Computed values

Compound  Space group  System  Method  Result
CaPtAuIn  R3m  constrained to the SrPtAuIn lattice  r2SCAN  mean nearest-neighbour (NN) spacing 2.831 angstrom; ⟨d⟩ from the Ca site to its 14 NNs 3.514 angstrom
LiLaTe2  P3m1  constrained to the LiYTe2 lattice  PBEsol  mean nearest-neighbour (NN) spacing 2.760 angstrom; ⟨d⟩ from the La site to its 6 NNs 3.140 angstrom
Na2HgCl3I  P1  constrained to the Ag2HgCl3I lattice  r2SCAN  mean nearest-neighbour (NN) spacing 2.591 angstrom; ⟨d⟩ from the Na site to its 4 NNs 2.747 angstrom
TlGeP  P3m1  constrained to the AlGeP lattice  r2SCAN  mean nearest-neighbour (NN) spacing 2.345 angstrom; ⟨d⟩ from the Tl site to its 4 NNs 2.446 angstrom
TiZn  P4/nmm  constrained to the TiAg lattice  r2SCAN  mean nearest-neighbour (NN) spacing 2.840 angstrom; ⟨d⟩ from the Zn site to its 12 NNs 2.866 angstrom
Ge6SiC  P3m1  +1.5% biaxial strain in the (0001) plane, other dimensions held  r2SCAN  mean nearest-neighbour (NN) spacing 2.283 angstrom; minimum first-shell distance around Si 2.380 angstrom; first-shell Si bond distance (max.) 2.398 angstrom
15R-silicon carbide  -  ε = +1.6% along [11-20], all other strain components zero  HSE06  mean nearest-neighbour (NN) spacing 1.887 angstrom; minimum first-shell distance around C 1.886 angstrom; first-shell C bond distance (max.) 1.899 angstrom
Ca2MgPd2  Immm  +2.4% biaxial strain in the (001) plane, other dimensions held  r2SCAN  mean nearest-neighbour (NN) spacing 2.883 angstrom; minimum first-shell distance around Ca 3.117 angstrom; first-shell Ca bond distance (max.) 3.850 angstrom
BeCdSe2  P-4m2  +1% biaxial strain in the (001) plane, other dimensions held  r2SCAN  mean nearest-neighbour (NN) spacing 2.391 angstrom; minimum first-shell distance around Cd 2.639 angstrom; first-shell Cd bond distance (max.) 2.639 angstrom
Hf3NbBi2P2  P3m1  on the lattice of Hf3ZrBi2P2  r2SCAN  mean nearest-neighbour (NN) spacing 2.673 angstrom; ⟨d⟩ from the Nb site to its 3 NNs 2.517 angstrom
CaMgAgAuCd  C2221  constrained to the CaMgAgAuZn lattice  r2SCAN  mean nearest-neighbour (NN) spacing 2.770 angstrom; ⟨d⟩ from the Cd site to its 8 NNs 2.826 angstrom
Ba2HfS4  I4/mmm  (001) biaxial strain, ε∥ = -2.25%, ε⊥ = 0  r2SCAN  mean nearest-neighbour (NN) spacing 2.647 angstrom; minimum first-shell distance around Ba 3.066 angstrom; first-shell Ba bond distance (max.) 3.433 angstrom
monoclinic copper germanium sulfide  Cc  (010) biaxial strain, ε∥ = +1.5%, ε⊥ = 0  r2SCAN  mean nearest-neighbour (NN) spacing 2.265 angstrom; minimum first-shell distance around S 2.223 angstrom; first-shell S bond distance (max.) 2.383 angstrom
ordered ZnS0.5Te0.5  P-4m2  ε = +1.6% along [001], all other strain components zero  r2SCAN  mean nearest-neighbour (NN) spacing 2.459 angstrom; minimum first-shell distance around S 2.408 angstrom; first-shell S bond distance (max.) 2.408 angstrom
wurtzite AlSb  P63mc  +1.5% biaxial strain in the (0001) plane, other dimensions held  r2SCAN  mean nearest-neighbour (NN) spacing 2.701 angstrom; minimum first-shell distance around Sb 2.701 angstrom; first-shell Sb bond distance (max.) 2.706 angstrom
Ca3AlO  Pm-3m  under uniaxial strain of +0.5% in the [110] direction  r2SCAN  mean nearest-neighbour (NN) spacing 2.612 angstrom
CaTa2O6  P4/mmm  on the lattice of SrTa2O6  PBEsol  mean nearest-neighbour (NN) spacing 2.049 angstrom; ⟨d⟩ from the Ca site to its 12 NNs 2.707 angstrom
Ti4Al  I4/m  constrained to the Zr4Al lattice  r2SCAN  mean nearest-neighbour (NN) spacing 3.033 angstrom; ⟨d⟩ from the Ti site to its 12 NNs 3.132 angstrom
rock-salt TiN  Fm-3m  +2% biaxial strain in the (111) plane, other dimensions held  r2SCAN  mean nearest-neighbour (NN) spacing 2.145 angstrom; minimum first-shell distance around N 2.145 angstrom; first-shell N bond distance (max.) 2.145 angstrom
Pb3Hg2SSe4  R3m  constrained to the Cd3Hg2SSe4 lattice  r2SCAN  mean nearest-neighbour (NN) spacing 2.658 angstrom; ⟨d⟩ from the Pb site to its 4 NNs 2.790 angstrom
TaRuCo  P63/mmc  ε = +3% along [0001], all other strain components zero  r2SCAN  mean nearest-neighbour (NN) spacing 2.533 angstrom; minimum first-shell distance around Co 2.438 angstrom; first-shell Co bond distance (max.) 2.792 angstrom
ordered Al2Sb0.5As0.5Bi  I-4  constrained to the Ga4SbAsBi2 lattice  r2SCAN  mean nearest-neighbour (NN) spacing 2.571 angstrom; ⟨d⟩ from the Al site to its 4 NNs 2.654 angstrom
ZnZr3  Cmcm  constrained to the MgZr3 lattice  PBEsol  mean nearest-neighbour (NN) spacing 3.073 angstrom; ⟨d⟩ from the Zn site to its 12 NNs 3.133 angstrom
ordered Mg0.25Zn0.75Se0.75Te0.25  Pmm2  constrained to the CdZn3Se3Te lattice  HSE06  mean nearest-neighbour (NN) spacing 2.540 angstrom; ⟨d⟩ from the Mg site to its 4 NNs 2.592 angstrom